Calculated properties

the Pt2CuZn (100) surface in I4/mmm (9.9 Å film) was studied in DFT-PBEsol, where its calculated energy band gap equals 0.00 eV.